Calculated properties

* CaPd2Sn (C2/m, no. 12): optB88-vdW volume 21.1 Å³ per atom